acetylacetone (enol) adsorbed on amorphous SiO2 with 4.1 Si-CH3 per nm², coverage 0.69 per nm², intact by CCSD(T)-corrected RPA+rSE//r2SCAN+rVV10 (remark: not checked against measurements; the cluster correction is less sure than usual; one small patch, and a learned potential made the glass; at best metastable, as a reacted form is lower in r2SCAN+rVV10) => adsorption energy (negative if bound) -0.61 eV
SOCl2 adsorption complex on OH-covered amorphous HfO2, with 6.7 OH groups/nm², coverage 0.84 per nm², intact by RPBE-D3//r2SCAN+rVV10 (remark: not checked against measurements; one small patch, and a learned potential made the glass; at best metastable, as a reacted form is lower in r2SCAN+rVV10) => adsorption energy (negative if bound) -0.57 eV
N2H4 adsorbed on Mo(110) precovered with 1.7 PhEt per nm², 1.75 nm² cell, PhEt: ethylbenzene by optB88-vdW//rev-vdW-DF2 (remark: the same calculation in rev-vdW-DF2 missed its lab check on clean surfaces; the search may have missed a lower arrangement of the layer) => adsorption energy (negative if bound) -1.29 eV
CH3F adsorbate on Ru(0001) by RPBE//rev-vdW-DF2 (remark: the same calculation in rev-vdW-DF2 missed its lab check) => adsorption energy (negative if bound) 0.15 eV, formation energy (against CH4(g), HF(g) and H2(g)) 1.36 eV
VCl4 on hydroxylated α-Al2O3(0001) with 15.3 bridging OH per nm², coverage 0.73 per nm², intact by rev-vdW-DF2//r2SCAN+rVV10 (remark: not checked against measurements; a bond of the surface opens) => adsorption energy (negative if bound) -1.62 eV
Si(100)-(2×1) with one OH and one H on each dimer (OH all on the same side of the row) and adsorbed CO, coverage 0.85 per nm², intact by RPBE-D3//r2SCAN+rVV10 (remark: not checked against measurements; at best metastable, as a reacted form is lower in r2SCAN+rVV10) => adsorption energy (negative if bound) -0.20 eV
SiCl4/H:4H-SiC(0001), with each top-layer Si bonded to a single H, coverage 1.02 per nm², intact by rev-vdW-DF2//r2SCAN+rVV10 (remark: not checked against measurements) => adsorption energy (negative if bound) -0.28 eV
CH2NH adsorbed on the Al/Ir-terminated IrAl(110) surface by rev-vdW-DF2 (remark: this method missed its lab check) => adsorption energy (negative if bound) -1.67 eV, formation energy (against CH4(g), NH3(g) and H2(g)) 0.74 eV
CH4 adsorbate on Mo5Si3(110), Si-terminated by RPBE//rev-vdW-DF2 (remark: the same calculation in rev-vdW-DF2 missed its lab check) => adsorption energy (negative if bound) 0.06 eV
acetylacetone (enol) adsorbed on hydroxylated β-Ga2O3(010), with 5.8 terminal OH and 5.8 bridging OH per nm², coverage 0.73 per nm², intact by r2SCAN+rVV10 (remark: not checked against measurements; at best metastable, as a reacted form is lower in r2SCAN+rVV10) => adsorption energy (negative if bound) -1.19 eV